Calculated properties

Crystal  Symmetry  Theory  Remark  Ag2HPS4–Cu2HPS4 mixing energy (P1 endmembers as reference) [meV/atom]
CuAgHPS4  P1, No. 1  r2SCAN+D3(BJ)  doubtful: it includes the strain energy of another functional's geometry  0.887